First-principles data

Formula; Space group; Case; Method; Remark; Result
BaPd₂Sr₂(100); Cmc2₁; 8.9-Å-thick slab; LDA; -; N(E) within ~0.2 eV of EF 0.431 states/eV per atom
Ni₂PtW; I4̄m2; -; PBEsol; -; "N(E) within ~0.2 eV of EF 0.660 states/eV per atom; average electron speed at the Fermi level 3.128 10⁵ m/s; shear modulus (VRH average) 113.4 GPa; E_VRH 301.3 GPa; C11 368.7 GPa; C12 267.7 GPa"
NpPd₂Si₂; I4/mmm; Ge-for-Si substitution, 1 of 10 replaced; PBEsol; not the ground state; "N(E) within ~0.4 eV of EF 1.657 states/eV per atom; near-EF spin polarization 61.37 %; net spin magnetization integrated over the cell 18.63 μB; largest atomic spin magnetic moment 3.435 μB"
InSb₃Te₆; Pm; -; r2SCAN+D3(BJ); -; "average distance from In to its 6 nearest neighbors 3.018 Å; average distance from Sb to its 6 nearest neighbors 3.076 Å"